DFT results

According to RPBE on rescaled r2SCAN geometries, the Al-Cl complex (substitutional Al and off-center substitutional Cl on two Ru sites) in Ru [P6₃/mmc, no. 194] (supercell, N_sites = 96) (remark: not checked against measurements; may include binding to the vacancy beside Cl; the interaction reaches far, so further shells and periodic images may matter; only an order of magnitude, with no vibrational entropy) has an equilibrium log₁₀[c_pair/(c1 c2)] in dilute solution at 100 °C (c1 and c2 for unpaired atoms, all concentrations per host atom) of 3.7 and an equilibrium log₁₀[c_pair/(c1 c2)] in dilute solution at 400 °C (c1 and c2 for unpaired atoms, all concentrations per host atom) of 2.5. At the RPBE on rescaled r2SCAN geometries level, the Al-S pair (Al on Mo's site and S on Mo's site) in Mo [Im-3m] (108-site supercell) (remark: not checked against measurements; may not be converged with the k-mesh; only an order of magnitude, with no vibrational entropy) shows an equilibrium log₁₀[c_pair/(c1 c2)] in dilute solution at 100 °C (c1 and c2 for unpaired atoms, all concentrations per host atom) of 0.9 and an equilibrium log₁₀[c_pair/(c1 c2)] in dilute solution at 400 °C (c1 and c2 for unpaired atoms, all concentrations per host atom) of 0.8.